CCSD(T)//ωB97X-D3(BJ) run on reaction SiBr2I(g) + e⁻ → SiBr2⁺(g) + I(g) + 2e⁻ (remark: not checked against measurements) finished: thermochemical threshold at 0 K = 10.61 eV
CCSD(T)//ωB97X-D3(BJ) run on gas-phase dissociative ionization e⁻ + pyrazole → C3H3N2⁺ (SMILES C1=C[N]N=C1) + H + 2 e⁻ finished: thermochemical threshold at 0 K = 14.19 eV
PBE0-D3(BJ)//ωB97X-D3(BJ) run on dissociative attachment of a free electron to PtF5 (gas phase, products PtF4⁻ and F) (remark: not checked against measurements) finished: thermochemical threshold at 0 K = -3.79 eV
PBE0-D3(BJ)//ωB97X-D3(BJ) run on gas-phase dissociative ionization e⁻ + NbCl4(NHMe) → NbCl4⁺ + NHMe + 2 e⁻ (remark: not checked against measurements) finished: thermochemical threshold at 0 K = 10.31 eV
CCSD(T)//ωB97X-D3(BJ) run on the gas-phase dissociative ionization e⁻ + SiCl2I2 → SiCl2I + I⁺ + 2 e⁻ (remark: not checked against measurements) finished: thermochemical threshold at 0 K = 13.20 eV
B2GP-PLYP-D3(BJ)//ωB97X-D3(BJ) run on gas-phase dissociative electron attachment e⁻ + WF5(OSiMe3) → WF5 + OSiMe3⁻ (remark: not checked against measurements) finished: thermochemical threshold at 0 K = 1.98 eV
PBE0-D3(BJ)//ωB97X-D3(BJ) run on dissociation of an isolated PO2F molecule into PO2 and F⁻ upon capture of a free electron (remark: not checked against measurements) finished: thermochemical threshold at 0 K = 1.78 eV
ωB97M-V//ωB97X-D3(BJ) run on reaction GeClI2(g) + e⁻ → GeClI⁺(g) + I(g) + 2e⁻ (remark: not checked against measurements) finished: thermochemical threshold at 0 K = 10.25 eV
r2SCAN-D4//ωB97X-D3(BJ) run on reaction TiClBr3(g) + e⁻ → TiBr3⁺(g) + Cl(g) + 2e⁻ (remark: not checked against measurements) finished: thermochemical threshold at 0 K = 12.53 eV
CCSD(T)//ωB97X-D3(BJ) run on gas-phase DEA channel H2SO4 + e⁻ → SO2(OH) + OH⁻, parent molecule: sulfuric acid (remark: not checked against measurements) finished: thermochemical threshold at 0 K = 2.12 eV
B2GP-PLYP-D3(BJ)//ωB97X-D3(BJ) run on dissociative ionization channel e⁻ + [TaCl5]2(g) → TaCl5⁺(g) + TaCl5(g) + 2 e⁻ (remark: not checked against measurements) finished: thermochemical threshold at 0 K = 11.26 eV
B2GP-PLYP-D3(BJ)//ωB97X-D3(BJ) run on gas-phase dissociative electron attachment e⁻ + C6H5F → Ph + F⁻, parent molecule: fluorobenzene (remark: not checked against measurements) finished: thermochemical threshold at 0 K = 2.05 eV
PBE0-D3(BJ)//ωB97X-D3(BJ) run on gas-phase dissociative ionization e⁻ + Zn(OH)(iPr-amd) → Zn(OH)⁺ + iPr-amd + 2 e⁻, iPr-amd: N,N'-diisopropylacetamidinato (remark: not checked against measurements) finished: thermochemical threshold at 0 K = 12.33 eV
PBE0-D3(BJ)//ωB97X-D3(BJ) run on the gas-phase dissociative ionization e⁻ + GaF3(PMe3) → GaF2(PMe3)⁺ + F + 2 e⁻ (remark: not checked against measurements) finished: thermochemical threshold at 0 K = 11.62 eV
r2SCAN-D4//ωB97X-D3(BJ) run on gas-phase dissociative electron attachment e⁻ + AsCl2(NEtMe) → AsCl2 + NEtMe⁻ (remark: not checked against measurements) finished: thermochemical threshold at 0 K = 1.81 eV
CCSD(T)//ωB97X-D3(BJ) run on ionizing collision of an electron with a free InO molecule yielding In + O⁺ + 2e (remark: not checked against measurements) finished: thermochemical threshold at 0 K = 16.79 eV